First-principles data

formula	system	theory	remark	energy barrier for hopping into an adjacent Mo vacancy [eV]
substitutional Hf on the Mo site in amorphous MoN	mean over sites	r²SCAN	not checked against measurements; a learned potential made the glass; some hops don't start from their lowest state; sites were chosen for an easy hop of the host's atom	0.69